Computed values

Q: What does HSE06 give for AgAsCu2S4 in I-4?
A: The cell volume per atom is 20 Å³/atom.